First-principles data

Q: What does DFT-r2SCAN give for NaF$_{5}$ (space group #141) (at 10 GPa)?
A: The onset energy of strong light absorption (abs. coeff. 10/μm) is 1.229 eV, the optical reflectance for 589 nm light is 78.46 %, the refractive index n (λ = 589 nm) is 0.754, the optical extinction coefficient at a wavelength of 589 nm is 3.305, the refractive index n (λ = 193 nm) is 0.610 and the optical extinction coefficient at a wavelength of 193 nm is 0.150.

Q: What does DFT-HSE06 give for Ag2GeSTe2 (space group Cmc21) (+1.6% uniaxial strain along [100], other dimensions held)?
A: The onset energy of strong light absorption (abs. coeff. 10/μm) is 1.377 eV, the optical reflectance for 589 nm light is 30.15 %, the refractive index n (λ = 589 nm) is 3.020, the optical extinction coefficient at a wavelength of 589 nm is 1.065, the refractive index n (λ = 193 nm) is 1.856 and the optical extinction coefficient at a wavelength of 193 nm is 1.812.

Task: estimate the GW (G0W0 from r²SCAN) result for BaLi$_{4}$Sb$_{2}$ (space group #166) (+6.75% shear strain between [0001] and [11-20]).
Answer: onset energy of strong light absorption (abs. coeff. 10/μm) 2.269 eV, optical reflectance for 589 nm light 32.09 %, refractive index n (λ = 589 nm) 3.610, optical extinction coefficient at a wavelength of 589 nm 0.111, refractive index n (λ = 193 nm) 1.124 and optical extinction coefficient at a wavelength of 193 nm 2.128

Q: What does rev-vdW-DF2 give for ordered HgSe$_{0.75}$S$_{0.25}$ (space group #9)?
A: The onset energy of strong light absorption (abs. coeff. 10/μm) is 1.617 eV, the refractive index n (λ = 589 nm) is 4.101, the optical extinction coefficient at a wavelength of 589 nm is 1.387, the refractive index n (λ = 193 nm) is 1.261 and the optical extinction coefficient at a wavelength of 193 nm is 1.679.

Q: What does r²SCANh give for Al$_{8}$N$_{2}$AsP$_{3}$Sb$_{2}$ (space group #5)?
A: The onset energy of strong light absorption (abs. coeff. 10/μm) is 2.722 eV, the optical reflectance for 589 nm light is 28.58 %, the refractive index n (λ = 589 nm) is 3.297, the optical extinction coefficient at a wavelength of 589 nm is 0.003, the refractive index n (λ = 193 nm) is 1.984 and the optical extinction coefficient at a wavelength of 193 nm is 2.661.

Task: estimate the rev-vdW-DF2 result for Sb$_{2}$Te$_{3}$ (space group #11).
Answer: onset energy of strong light absorption (abs. coeff. 10/μm) 0.670 eV, optical reflectance for 589 nm light 62.93 %, refractive index n (λ = 589 nm) 4.028, optical extinction coefficient at a wavelength of 589 nm 4.264, refractive index n (λ = 193 nm) 1.068 and optical extinction coefficient at a wavelength of 193 nm 1.603
Experimentally, Sb2Te3 (trigonal, R-3m) has a refractive index of 9.

Q: What does DFT-r2SCAN give for ordered Al$_{0.5}$Ga$_{0.5}$N (space group #164)?
A: The onset energy of strong light absorption (abs. coeff. 10/μm) is 4.947 eV, the optical reflectance for 589 nm light is 17.73 %, the refractive index n (λ = 589 nm) is 2.454, the optical extinction coefficient at a wavelength of 589 nm is 0.000, the refractive index n (λ = 193 nm) is 3.368 and the optical extinction coefficient at a wavelength of 193 nm is 0.823.

Task: estimate the GAM result for Ba$_{2}$OTe (space group #129) (-1% biaxial strain in the (001) plane).
Answer: onset energy of strong light absorption (abs. coeff. 10/μm) 2.768 eV, optical reflectance for 589 nm light 21.73 %, refractive index n (λ = 589 nm) 2.745, optical extinction coefficient at a wavelength of 589 nm 0.056, refractive index n (λ = 193 nm) 1.208 and optical extinction coefficient at a wavelength of 193 nm 1.616

Q: What does HSE06+D3(BJ) give for AuCl3 (space group P21/c) (+3% shear strain between [001] and [010])?
A: The onset energy of strong light absorption (abs. coeff. 10/μm) is 2.812 eV, the optical reflectance for 589 nm light is 16.81 %, the refractive index n (λ = 589 nm) is 2.390, the optical extinction coefficient at a wavelength of 589 nm is 0.000, the refractive index n (λ = 193 nm) is 0.923 and the optical extinction coefficient at a wavelength of 193 nm is 0.226.

Q: What does DFT-HSE06 give for Zn$_{2}$LiGaSe$_{4}$ (space group #38)?
A: The onset energy of strong light absorption (abs. coeff. 10/μm) is 3.270 eV, the optical reflectance for 589 nm light is 19.46 %, the refractive index n (λ = 589 nm) is 2.576, the optical extinction coefficient at a wavelength of 589 nm is 0.081, the refractive index n (λ = 193 nm) is 2.551 and the optical extinction coefficient at a wavelength of 193 nm is 1.891.

Task: estimate the DFT-HSE06 result for CdGe$_{2}$Br$_{6}$ (space group #12).
Answer: onset energy of strong light absorption (abs. coeff. 10/μm) 3.991 eV, optical reflectance for 589 nm light 16.98 %, refractive index n (λ = 589 nm) 2.402, optical extinction coefficient at a wavelength of 589 nm 0.000, refractive index n (λ = 193 nm) 2.042 and optical extinction coefficient at a wavelength of 193 nm 2.197

Q: What does mTASK give for Sb$_{4}$S$_{2}$Se$_{3}$Te (space group #6)?
A: The onset energy of strong light absorption (abs. coeff. 10/μm) is 1.621 eV, the optical reflectance for 589 nm light is 51.78 %, the refractive index n (λ = 589 nm) is 5.539, the optical extinction coefficient at a wavelength of 589 nm is 1.785 and the optical extinction coefficient at a wavelength of 193 nm is 1.638.

Q: What does DFT-PBEsol give for Ba2LaAcO4I2 (space group Amm2)?
A: The onset energy of strong light absorption (abs. coeff. 10/μm) is 4.345 eV, the optical reflectance for 589 nm light is 15.23 %, the refractive index n (λ = 589 nm) is 2.280, the optical extinction coefficient at a wavelength of 589 nm is 0.000, the refractive index n (λ = 193 nm) is 2.179 and the optical extinction coefficient at a wavelength of 193 nm is 1.551.

Task: estimate the DD-r²SCANH result for ordered Ga$_{0.5}$Al$_{0.5}$Se (space group #187) (-3% biaxial strain in the (0001) plane, other dimensions held).
Answer: onset energy of strong light absorption (abs. coeff. 10/μm) 3.919 eV, optical reflectance for 589 nm light 20.64 %, refractive index n (λ = 589 nm) 2.665, optical extinction coefficient at a wavelength of 589 nm 0.000, refractive index n (λ = 193 nm) 2.696 and optical extinction coefficient at a wavelength of 193 nm 2.164

Task: estimate the DFT-PBEsol result for SrPdH$_{6}$ (space group #166) (on the lattice of SrNiH6).
Answer: onset energy of strong light absorption (abs. coeff. 10/μm) 1.989 eV, optical reflectance for 589 nm light 34.33 %, refractive index n (λ = 589 nm) 3.619, optical extinction coefficient at a wavelength of 589 nm 0.843, refractive index n (λ = 193 nm) 1.673 and optical extinction coefficient at a wavelength of 193 nm 0.914

Q: What does DFT-HSE06 give for VCoNiSi$_{3}$ (space group #160) (+1.5% uniaxial strain along [1-100])?
A: The onset energy of strong light absorption (abs. coeff. 10/μm) is 1.525 eV, the optical reflectance for 589 nm light is 53.15 %, the refractive index n (λ = 589 nm) is 4.858, the optical extinction coefficient at a wavelength of 589 nm is 2.676, the refractive index n (λ = 193 nm) is 1.958 and the optical extinction coefficient at a wavelength of 193 nm is 2.659.

Q: What does DFT-r2SCAN give for ordered Cd$_{0.5}$Zn$_{0.5}$Te (space group #115)?
A: The onset energy of strong light absorption (abs. coeff. 10/μm) is 2.593 eV, the optical reflectance for 589 nm light is 27.36 %, the refractive index n (λ = 589 nm) is 3.179, the optical extinction coefficient at a wavelength of 589 nm is 0.205, the refractive index n (λ = 193 nm) is 1.540 and the optical extinction coefficient at a wavelength of 193 nm is 2.396.

Q: What does WC give for PbBiSe$_{2}$F (space group #129)?
A: The onset energy of strong light absorption (abs. coeff. 10/μm) is 1.059 eV, the optical reflectance for 589 nm light is 49.24 %, the refractive index n (λ = 589 nm) is 3.482, the optical extinction coefficient at a wavelength of 589 nm is 2.712, the refractive index n (λ = 193 nm) is 1.074 and the optical extinction coefficient at a wavelength of 193 nm is 1.691.

Task: estimate the GW (G0W0 from r²SCAN) result for Rb2TeO2F4 (space group I4/m) (-2.25% uniaxial strain along [100], other dimensions held).
Answer: onset energy of strong light absorption (abs. coeff. 10/μm) 8.439 eV, optical reflectance for 589 nm light 3.246 %, refractive index n (λ = 589 nm) 1.440, optical extinction coefficient at a wavelength of 589 nm 0.000, refractive index n (λ = 193 nm) 1.520 and optical extinction coefficient at a wavelength of 193 nm 0.000

Task: estimate the DFT-HSE06 result for orthorhombic GeS (space group #62).
Answer: onset energy of strong light absorption (abs. coeff. 10/μm) 2.572 eV, optical reflectance for 589 nm light 32.88 %, refractive index n (λ = 589 nm) 3.688, refractive index n (λ = 193 nm) 2.118 and optical extinction coefficient at a wavelength of 193 nm 2.755
In experiments on it, the refractive index is 3.48 (at 589 nm).

Task: estimate the mTASK result for 4H-SnS$_{2}$ (space group #186) (-2% uniaxial strain along [11-20]).
Answer: onset energy of strong light absorption (abs. coeff. 10/μm) 4.125 eV, optical reflectance for 589 nm light 17.93 %, refractive index n (λ = 589 nm) 2.469, optical extinction coefficient at a wavelength of 589 nm 0.000, refractive index n (λ = 193 nm) 2.628 and optical extinction coefficient at a wavelength of 193 nm 0.858
In experiments on unstrained SnS2 (P-3m1), the refractive index is 2.16 (at 589 nm, least principal value).

Task: estimate the DFT-r2SCAN result for Cs2Zn2AsP (space group P-6m2).
Answer: onset energy of strong light absorption (abs. coeff. 10/μm) 1.816 eV, optical reflectance for 589 nm light 28.66 %, refractive index n (λ = 589 nm) 3.148, optical extinction coefficient at a wavelength of 589 nm 0.666, refractive index n (λ = 193 nm) 1.517 and optical extinction coefficient at a wavelength of 193 nm 1.646

Q: What does DFT-HSE06 give for Ca4HfPtO8 (space group P2/m) (-4.5% biaxial strain in the (010) plane)?
A: The onset energy of strong light absorption (abs. coeff. 10/μm) is 4.501 eV, the optical reflectance for 589 nm light is 12.54 %, the refractive index n (λ = 589 nm) is 2.096, the optical extinction coefficient at a wavelength of 589 nm is 0.000, the refractive index n (λ = 193 nm) is 2.129 and the optical extinction coefficient at a wavelength of 193 nm is 0.785.

Task: estimate the DFT-HSE06 result for Hf$_{2}$SiGeO$_{8}$ (space group #119).
Answer: onset energy of strong light absorption (abs. coeff. 10/μm) 7.537 eV, optical reflectance for 589 nm light 8.929 %, refractive index n (λ = 589 nm) 1.852, optical extinction coefficient at a wavelength of 589 nm 0.000, refractive index n (λ = 193 nm) 2.160 and optical extinction coefficient at a wavelength of 193 nm 0.000